Simulation summary

PBEsol+U run on ZnAs2(001) surface (P4_32_12, tetragonal), 4.8 Å film finished: conduction band minimum below the vacuum level = 3.59 eV
HSE06 run on MnCo4Pd(110) surface (P2/m, monoclinic), 4.4 Å film finished: DOS within ~0.2 eV of EF = 0.171 states/eV per atom, largest on-site spin moment = 4.248 μB
HISS run on In6GaN2As5 (Cm, monoclinic), Ti_In defect (site 2 of 6), 1 in 18 finished: net μ_spin per cell = 0.901 μB, largest on-site spin moment = 0.853 μB
MACE-MPA-0 (machine-learned potential) run on Sc2CoGa (Fm-3m, cubic) (remark: not the ground state) finished: volume per atom = 16.9 Å^3/atom
BEEF-vdW run on ordered GeS0.2Se0.6Te0.2 (R3m, rhombohedral), Sn_Ge defect (next to 3 S), 1 in 20 (remark: doubtful: it includes the strain energy of another functional's geometry) finished: energy of substitution = -0.47 eV
SOGGA11 run on CrB-type NbB (Cmcm), Ga substituting for B, 1 in 14 finished: DOS within ~0.4 eV of EF = 0.256 states/eV per atom
BEEF-vdW run on MoMn2Ga(110) surface (Fm-3m, cubic), 4.1 Å film (remark: doubtful: it includes the strain energy of another functional's geometry) finished: E_surf = 1.73 J/m2
r²SCAN run on Hf6PdIn2 (P-62m, hexagonal), neutral Hf_In defect, 27-atom cell finished: mean outward displacement of first-shell atoms from the defect site = -0.013 Å, maximum host-atom displacement Δr_max = 0.056 Å
HSE06 run on Mo2Ge3(001) surface (C2/m, monoclinic), 8.0 Å film finished: DOS within ~0.2 eV of EF = 0.597 states/eV per atom
WC run on CsRbCu2F6 (I422) (remark: doubtful: it includes the strain energy of another functional's geometry) finished: E_form = -2.04 eV/atom
PBEsol run on Sc5PS4 (Immm), (010) surface, 10.3 Å film finished: E_surf = 0.71 J/m2
PET-OMat-S+D3(BJ) (machine-learned potential) run on MgCu2TiS4 (I-4, tetragonal) finished: E_form = -0.94 eV/atom